crystal  system  functional  remark  E_rel of the parent crystal (reference: bulk monoclinic P21/c) [meV per cation]
slab model of the orthorhombic Pca21 Hf0.5Zr0.5O2 (001) surface (free-standing, 6 cation layers)  polar axis c, Hf and Zr in alternate planes, with 1 × (O²⁻ added on the positive face and O²⁻ taken off on the negative face) per 26 Å² cell, faces named by its polarization as cut  r2SCAN+rVV10  not checked against measurements  39.3
isolated slab with 6 metal-atom layers built from bulk P42/nmc ZrO2 in the (001) orientation  reference cell for hkl: 3.6 × 3.6 × 5.2 Å, adsorbate loading per face: 4 H2O per 26 Å²  one-shot HSE06 on r2SCAN+rVV10 orbitals and geometries  not checked against measurements  96.6